formula & space group & case & theory & remark & result \\
\hline
Mg$_{2}$Cd$_{2}$Se$_{3}$Te & C2, No. 5 & S incorporated on the Se sublattice (SSe) (site 2 of 2), 1 in every 12 substituted & DFT (LDA) & doubtful: it includes the strain energy of another functional's geometry & energy of substitution -0.34 eV \\
Zn$_{2}$SnGeAsSb$_{3}$ & P1, No. 1 & - & DFT (r2SCAN) & - & average distance from Ge to its 4 nearest neighbors 2.620 Å \\
TiRh$_{2}$Al(100) surface & I4/mmm, No. 139 & thickness t = 4.1 Å & DFT (LDA) & - & electronic DOS in a window of about ±0.2 eV centered on the Fermi energy 0.816 states/eV per atom \\
TaNb$_{2}$Mo$_{3}$ & P4/mmm, No. 123 & vanadium incorporated on the Nb sublattice, 1 in every 8 substituted & r²SCAN+SOC & - & electronic DOS in a window of about ±0.4 eV centered on the Fermi energy 0.726 states/eV per atom \\
Mg2SSe & Pmmn & (010) surface, 21.3 Å film & SCAN & - & ionization potential (IP) 5.21 eV \\
ordered Ba$_{0.5}$Ca$_{0.5}$Au(110) surface & Fm$\bar{3}$m, No. 225 & thickness t = 5.3 Å & DFT (LDA) & - & E$_{surf}$ 0.67 J/m2 \\
Zr3Ti2Pt & Cmmm & - & DFT (PBEsol) & - & electronic DOS in a window of about ±0.4 eV centered on the Fermi energy 1.223 states/eV per atom; enthalpy of mixing ΔH$_{mix}$ from the Cmmm end members Ti$_{5}$Pt and Zr$_{5}$Pt 13.78 meV/atom \\
Cs2CaZn2Se2S2 & C2/m & - & r²SCAN+SOC & - & electron band mass 0.30 m_0 \\
YCo$_{4}$Sn$_{2}$Ge$_{4}$ & I$\bar{4}$2m, No. 121 & - & DFT (LDA) & - & electronic DOS in a window of about ±0.4 eV centered on the Fermi energy 0.515 states/eV per atom \\
Cu5Ge & R32 & - & revTPSS & - & electronic DOS in a window of about ±0.4 eV centered on the Fermi energy 0.274 states/eV per atom \\
Pt$_{2}$NiAg(11$\bar{2}$0) surface & R$\bar{3}$m, No. 166 & thickness t = 4.1 Å & PET-OMat-S (machine-learned potential) & - & E$_{surf}$ 1.70 J/m2 \\
HfZrVN$_{3}$(010) surface & Imm2, No. 44 & thickness t = 6.7 Å & DFT (PBEsol) & - & work function Φ 2.64 eV \\